Simulation summary

Calculations on rhombohedral AgCl8CsIn2 [R-3, no. 148] with r²SCAN+rVV10 yield an electron effective mass of 0.51 m_0.
With r²SCAN, we obtain for orthorhombic CaGa4Ir [Cmcm, no. 63] an ε_2 at 3 eV excluding the intraband (Drude) term of 14 and an ε_2 at 5 eV excluding the intraband (Drude) term of 6.3.
Calculations on monoclinic lanthanum chloride molybdate (LaMoO4Cl) [P2_1/c, no. 14] with r²SCAN shifted to the HSE06 gap yield a refractive index along the c axis at 589 nm of 2.12, a real part of the refractive index for E ∥ b at 589 nm of 2.14 and a refractive index n_a at 589 nm of 2.16.
Calculations on tetragonal ordered Hf0.5Ti0.5Al [P4/mmm, no. 123] with r²SCAN yield a formation enthalpy of -0.40 eV per atom.
Calculations on hexagonal Ge4LuN7Sr [P6_3mc, no. 186] with r²SCAN yield an effective mass of holes in the a–b plane of 5.3 m_0 and a m_h* along c of 1.1 m_0.
Calculations on monoclinic ordered Rb0.5K0.5InI2 [P2/m, no. 10] with HSE06 yield a theoretical bandgap energy of 3.12 eV.
Calculations on Ta2Fe [I4/mmm] with r²SCAN yield a theoretical bandgap energy of 0.00 eV.
With r²SCAN, we obtain for monoclinic Ba8SbSn2 [C2/m, no. 12] an elastic modulus c44 of 13.8 GPa, an elastic modulus c55 of 8.4 GPa, an elastic modulus c66 of 13.9 GPa, an elastic modulus c15 of -1.1 GPa, an elastic modulus c25 of -1.1 GPa and an elastic modulus c35 of -1.5 GPa.
Calculations on orthorhombic Al2GaPd5 [Pbam, no. 55] with r²SCAN yield an average partial charge on palladium by Bader partitioning of -0.84 e, an average partial charge on gallium by Bader partitioning of 0.61 e and an average partial charge on aluminum by Bader partitioning of 1.78 e.
Calculations on tetragonal Ga2InTi3 [P4/mmm, no. 123] with r²SCAN yield a K_0 of 119 GPa.
With r²SCAN, we obtain for hexagonal Al3Ca3Sn2Zn [P-62m, no. 189] (remark: metallic, and in good metals electrons carry most of the heat) a Wiedemann–Franz electronic thermal conductivity at 300 K of 15 W m-1 K-1, a B/G ratio of 1.52, a longitudinal speed of sound of 5.05 km s⁻¹, a speed of sound (transverse waves) of 2.99 km s⁻¹, a mean sound velocity v_m of 3.31 km s⁻¹, a T_D of 345 K and a κ_min of 0.75 W m-1 K-1.
Calculations on orthorhombic BaS4SiZn [Fdd2, no. 43] with HSE06 yield a theoretical bandgap energy of 4.14 eV.